{"formula": "Al8Cu3Ti", "sg": "No. 21", "case": "at 12 GPa", "xc": "r²SCAN", "average DOS within approximately ±0.4 eV of the Fermi level [states/eV per atom]": 0.344}
{"formula": "Ag5SbO4S", "sg": "No. 129", "xc": "TM", "average DOS within approximately ±0.4 eV of the Fermi level [states/eV per atom]": 0.137}
{"formula": "OsGaO4", "sg": "P21/c", "xc": "v2-sregTM", "average DOS within approximately ±0.4 eV of the Fermi level [states/eV per atom]": 0.545}
{"formula": "Pd3LiSr3", "sg": "No. 63", "xc": "GGA-PBEsol", "average DOS within approximately ±0.4 eV of the Fermi level [states/eV per atom]": 0.420}
{"formula": "Sr3FeRuO8", "sg": "R3m", "xc": "r²SCAN", "remark": "doubtful", "average DOS within approximately ±0.4 eV of the Fermi level [states/eV per atom]": 0.330, "spin polarisation of the electronic states near the Fermi level [%]": 99.03, "highest spin moment of any atom [Bohr magnetons]": 3.002}
{"formula": "CoMg5S6", "sg": "No. 12", "xc": "TASK", "remark": "doubtful: the run may have ended in a false, metastable or unconverged electronic or spin state", "average DOS within approximately ±0.4 eV of the Fermi level [states/eV per atom]": 0.268, "spin polarisation of the electronic states near the Fermi level [%]": -99.68}
{"formula": "molybdenum dioxide (MoO2)", "sg": "No. 205", "case": "+3.6% shear strain between [001] and [110]", "xc": "optB88-vdW", "average DOS within approximately ±0.4 eV of the Fermi level [states/eV per atom]": 0.498, "spin polarisation of the electronic states near the Fermi level [%]": 21.93, "highest spin moment of any atom [Bohr magnetons]": 1.619}
{"formula": "La4CoBi2", "sg": "P21/m", "xc": "DFT-LDA", "average DOS within approximately ±0.4 eV of the Fermi level [states/eV per atom]": 0.867}
{"formula": "Sc3Hf2ZrIr6", "sg": "Cmmm", "xc": "HSE", "average DOS within approximately ±0.4 eV of the Fermi level [states/eV per atom]": 0.338}
{"formula": "MoZrSi2C4", "sg": "No. 156", "case": "P3m1 order with 10% unlike pairs", "xc": "r2SCAN+D3(BJ)-ATM", "remark": "doubtful: the average over energy may be far from the value at the Fermi level itself, and can even change the other way", "average DOS within approximately ±0.4 eV of the Fermi level [states/eV per atom]": 0.264}
{"formula": "VNa2S2F", "sg": "No. 12", "case": "at 16 GPa", "xc": "PBEsol+SOC", "average DOS within approximately ±0.4 eV of the Fermi level [states/eV per atom]": 0.300, "highest spin moment of any atom [Bohr magnetons]": 0.412, "largest magnitude of the atomic orbital moment μ_L [Bohr magnetons]": 0.006}
{"formula": "ordered Hf0.5Zr0.5S1.25Te0.75", "sg": "No. 6", "case": "-1.2% uniaxial strain along [001]", "xc": "r2SCAN+D3(BJ)", "average DOS within approximately ±0.4 eV of the Fermi level [states/eV per atom]": 0.146, "strain energy [meV per atom]": 1.332, "σ_uniaxial (tensile > 0) [GPa]": -1.274}
{"formula": "Mn3CoFe2", "sg": "No. 10", "xc": "r²SCAN", "remark": "doubtful", "average DOS within approximately ±0.4 eV of the Fermi level [states/eV per atom]": 1.097, "highest spin moment of any atom [Bohr magnetons]": 2.609}
{"formula": "ordered CrCo4In2.5Ga0.5", "sg": "No. 139", "xc": "PBEsol+SOC", "average DOS within approximately ±0.4 eV of the Fermi level [states/eV per atom]": 0.934, "highest spin moment of any atom [Bohr magnetons]": 1.502, "largest magnitude of the atomic orbital moment μ_L [Bohr magnetons]": 0.037}
{"formula": "güggenite (Cu2MgO3)", "case": "+1% uniaxial strain along [100]", "xc": "optPBE-vdW", "remark": "doubtful: the average over energy may be far from the value at the Fermi level itself, and can even change the other way", "average DOS within approximately ±0.4 eV of the Fermi level [states/eV per atom]": 0.389}
{"formula": "Mo3Nb2Ta", "sg": "No. 139", "case": "I4/mmm order with 56% unlike pairs", "xc": "GGA-PBEsol", "average DOS within approximately ±0.4 eV of the Fermi level [states/eV per atom]": 0.689, "total-energy difference E − E(ordered P4/mmm) [meV per atom]": 0.609}
{"formula": "MnAl6", "sg": "Cmcm", "case": "-0.75% uniaxial strain along [001]", "xc": "TM", "average DOS within approximately ±0.4 eV of the Fermi level [states/eV per atom]": 0.348, "strain energy [meV per atom]": 0.467, "σ_uniaxial (tensile > 0) [GPa]": -1.366}
{"formula": "IrLaMgGe2", "sg": "No. 22", "case": "F222 order", "xc": "HSE", "average DOS within approximately ±0.4 eV of the Fermi level [states/eV per atom]": 0.334}
{"formula": "ordered Y3Au2Al0.5Ga0.5", "sg": "No. 65", "xc": "GGA-PBEsol", "average DOS within approximately ±0.4 eV of the Fermi level [states/eV per atom]": 0.643, "total-energy difference E − E(ordered I4/mmm) [meV per atom]": -2.101}
{"formula": "RuV10", "sg": "No. 12", "case": "+2% biaxial strain in the (001) plane, other dimensions held", "xc": "r²SCAN", "average DOS within approximately ±0.4 eV of the Fermi level [states/eV per atom]": 1.290, "mean in-plane normal stress in the tension-positive convention [GPa]": 7.925}
{"formula": "Pd2CoSb8", "sg": "No. 2", "xc": "BEEF-vdW", "average DOS within approximately ±0.4 eV of the Fermi level [states/eV per atom]": 0.431}
{"formula": "Pt4HfSe7Te3", "sg": "No. 156", "xc": "HSE", "average DOS within approximately ±0.4 eV of the Fermi level [states/eV per atom]": 0.189}
{"formula": "PtCo2Mo", "sg": "No. 139", "case": "at 5 GPa", "xc": "GGA-PBEsol", "average DOS within approximately ±0.4 eV of the Fermi level [states/eV per atom]": 1.174, "highest spin moment of any atom [Bohr magnetons]": 0.819}
{"formula": "MgNi2O4", "sg": "I41/a", "case": "spins alternating (001) planes", "xc": "GGA-PBEsol", "average DOS within approximately ±0.4 eV of the Fermi level [states/eV per atom]": 0.399, "highest spin moment of any atom [Bohr magnetons]": 0.719, "energy with respect to the ferromagnetically initialized state [meV per Ni atom]": 14.99}